Computed values

| compound | space group | functional | density of states within about 0.4 eV of the Fermi level [states/eV per atom] |
|---|---|---|---|
| HfMoN₂ | P-6m2 | WC | 0.569 |